Computed values

LaLu3O6 [Cm] / r2SCAN+D4 / ΔE<sub>mix</sub> vs. P-3m1 Lu<sub>2</sub>O<sub>3</sub> and P-3m1 La<sub>2</sub>O<sub>3</sub>: 22.88 meV/atom
monoclinic La<sub>3</sub>LuO<sub>6</sub> [Cm, #8] / MACE-MPA-0 (machine-learned potential) (remark: doubtful: the cell and its end members may not have kept one structure) / ΔE<sub>mix</sub> vs. P-3m1 Lu<sub>2</sub>O<sub>3</sub> and P-3m1 La<sub>2</sub>O<sub>3</sub>: 37.19 meV/atom